DFT results

Compound	Symmetry	Method	max. phonon frequency [cm^-1]	Highest zone-center longitudinal optical phonon frequency [cm^-1]
YSbO4	P2_1/c	r2SCAN	796	796